DFT results

When the cadmium copper oxide Cd4CuO5 (space group R3m) (at a pressure of 8 GPa) is calculated with GGA-PBEsol, the mean atomic volume is 14.2 Å³/atom.